* Bi2Po2Te (R-3m, no. 166), temperature: 300, doping: 20: r2SCAN meta-GGA complexity factor with 10²⁰ electrons per cm³ at 300 K 7.7, ratio of the best axis's peak power factor with electrons at 300 K to the worst axis's at that doping 3.6, complexity factor with 10²⁰ holes per cm³ at 300 K 21.5, ratio of the best axis's peak power factor with holes at 300 K to the worst axis's at that doping 1.6, two-signed Seebeck coefficient at 300 K -10 μV/K